Computed values

Task: estimate the DFT-PBE result for Ga$_{2}$PCl [P-6m2, hexagonal].
Answer: effective mass of electrons 0.80 m₀

Task: estimate the DFT-PBEsol result for Zr$_{2}$PbBaO$_{6}$ [Cm, monoclinic] ((100) in-plane biaxial strain of -2.25%, no out-of-plane cell relaxation).
Answer: average nearest-neighbor distance 2.137 Å, d$_{min}$(Zr–first shell) 2.017 Å and d$_{max}$ from Zr to its first coordination shell 2.127 Å

Task: estimate the DFT-PBEsol result for normal spinel ferrous orthotitanate.
Answer: net magnetic moment μ 1.14 μB/atom
Measurements on it find a saturation moment per atom of 0.0514 μB (spinel).

Task: estimate the mBJ result for Hg$_{2}$B$_{2}$O$_{5}$ [P-1, triclinic] (fixed Cd$_{2}$B$_{2}$O$_{5}$ cell).
Answer: computed energy gap 3.33 eV

Q: What does GFN1-xTB (tight binding) give for GeSi$_{2}$N$_{4}$ [Cc, monoclinic] (under uniaxial strain of +0.5% in the [010] direction)?
A: The cell volume per atom is 10.9 Å^3/atom.

Q: What does PBE+D3(BJ) give for WSTe [P-6m2, hexagonal]?
A: The cell volume per atom is 20.4 Å^3/atom.

Q: What does PBE0@PBE give for ordered AlSe$_{0.25}$S$_{0.75}$ [P3m1, trigonal]?
A: The computed E$_{g}$^dir is 3.811 eV.

Task: estimate the DFT-PBEsol result for Mo$_{2}$WN$_{3}$ [P-3m1, trigonal].
Answer: cell volume per atom 9.9 Å^3/atom

Task: estimate the DFT-PBEsol result for ordered CuIn$_{0.75}$Al$_{0.25}$O$_{2}$ [P2/m, monoclinic].
Answer: effective mass of electrons 0.50 m₀

Task: estimate the PBE+D3(BJ) result for YbC$_{6}$ [P6$_{3}$/mmc, hexagonal].
Answer: N(E) within ~0.4 eV of E$_{F}$ 0.199 states/eV per atom

Q: What does HSE06@PBE give for zinc monoselenide [F-43m, cubic] (fixed ZnS cell)?
A: The computed E$_{g}$^dir is 3.062 eV.
In the lab, unstrained ZnSe (F-43m) shows a band gap of 2.58 eV (298 K).

Q: What does rev-vdW-DF2 give for SbTaSe4 [P-6m2]?
A: The N(E) within ~0.2 eV of E$_{F}$ is 0.680 states/eV per atom.